Calculated properties

O8PtSn3 in P2/m
functional: HSE06
computed smallest valence-to-conduction band separation at the same k-point: 2.80 eV

AlGaO6Te in P42nm
functional: HSE06
computed smallest valence-to-conduction band separation at the same k-point: 3.69 eV

AlO4Sb in I41md
functional: HSE06
computed smallest valence-to-conduction band separation at the same k-point: 3.46 eV

magnetoplumbite-type Ga12O19Sr
functional: HSE06
computed smallest valence-to-conduction band separation at the same k-point: 3.99 eV
computed band gap with SOC: 3.99 eV

Ba2O6SrW in C2/m
functional: HSE06
computed smallest valence-to-conduction band separation at the same k-point: 4.45 eV

AlMgNaS4Zn in I-4
functional: r²SCAN
computed smallest valence-to-conduction band separation at the same k-point: 3.58 eV

Na2AlSi3ON5 in P31
functional: HSE06
computed smallest valence-to-conduction band separation at the same k-point: 5.38 eV

alumotantite (AlO4Ta)
functional: HSE06
computed smallest valence-to-conduction band separation at the same k-point: 5.03 eV